## Sr2ZnGeSi2 (space group #194)
r²SCAN results
volume: 23.8 Å³ per atom

## damiaoite (PtIn$_2$)
r²SCAN results
CIELAB lightness L*: 83
CIELAB a*: 7
CIELAB yellow-blue coordinate b*: 28
CIE 1976 a,b chroma: 29

## CsTlGeOSe$_2$ (space group C2/m, no. 12)
r2SCAN+rVV10 shifted to the HSE06 gap results
long-wavelength refractive index: 2.25
high-frequency dielectric constant ε$_∞$: 5.05
n at 589 nm: 2.39
zero-frequency electronic birefringence Δn(0): 0.220
Δn(589 nm): 0.251
Abbe number V$_d$: 11

## CeFeSi2 (space group P-1)
r²SCAN results
relative change in magnetic moment per unit volumetric strain, (dM/M)/(dV/V): 5.69
bulk modulus under hydrostatic loading: 87.9 GPa

## RaTcF6 (space group #166)
r²SCAN results
in-plane (ab) hole effective mass: 13 m_e
c-axis hole mass m$_h$,c: 36 m_e

## KSrBi (space group Pnma, no. 62)
r2SCAN shifted to the HSE06 gap+SOC results
calculated absorption edge offset above E$_g$: 0.16 eV
direct absorption edge (α = 10 μm⁻¹): 2.00 eV
α$_{direct}$ at λ = 589 nm: 14 per μm
theoretical maximum power conversion efficiency of a 0.5 μm thick solar cell from direct absorption: 26.7 %

## C8H12N2O8Zn (space group P21/c)
r2SCAN+rVV10 results
shear modulus G: 9.6 GPa
E: 25.5 GPa
Poisson ratio: 0.32
calculated density: 1.96 g/cm³
bulk modulus under hydrostatic loading: 20.5 GPa
universal elastic anisotropy index: 3.4

## SrZn$_2$Bi$_2$ (space group P$\bar{3}$m1, no. 164)
r2SCAN+rVV10 results
density of states at the Fermi level with spin-orbit coupling: 0.06 per eV per atom